Simulation summary

Formula & Space group & Case & Theory & r$_{min}$(Pb–Se), charge state q = +2 [Å] & Displacement of Pb from the lattice site in charge state +2 [Å] & r$_{min}$(Pb–Se), charge state q = +1 [Å] & Displacement of Pb from the lattice site in charge state +1 [Å] & r$_{min}$(Pb–Se), charge state q = 0 [Å] & Displacement of Pb from the lattice site in charge state 0 [Å] \\
\hline
zinc-blende ZnSe & F-43m & Pb on Zn's site & HSE06 & 2.63 & 0.08 & 2.73 & 0.05 & 2.77 & 0.25 \\